SrIr3Si2 (P6/mmm) was studied in r²SCAN, where its ρλ along the worst axis equals 28.3 ×10⁻¹⁶ Ω m².

Within r²SCAN, Ti4Ru3Ga (P4/mmm) is found to have a ρλ along the worst axis of 30.8 ×10⁻¹⁶ Ω m².

MgAu4Al (C2/m) was studied in r²SCAN, where its ρλ along the worst axis equals 12.4 ×10⁻¹⁶ Ω m².

Rb3Ag2PdF9 (P-3m1) was studied in r²SCAN, where its ρλ along the worst axis equals 63.0 ×10⁻¹⁶ Ω m² and its transport spin polarisation equals 100 %.

Within r²SCAN, Mg2NiAs2 (P6_3/mmc) is found to have a ρλ along the worst axis of 17.9 ×10⁻¹⁶ Ω m².

HfNiZn2 (Cmcm) was studied in r²SCAN, where its ρλ along the worst axis equals 64.0 ×10⁻¹⁶ Ω m².

ScZnSi (Pnma) was studied in r²SCAN, where its ρλ along the worst axis equals 22.4 ×10⁻¹⁶ Ω m².

Within r²SCAN, ZrCoAl5 (P4/mmm) is found to have a ρλ along the worst axis of 24.9 ×10⁻¹⁶ Ω m².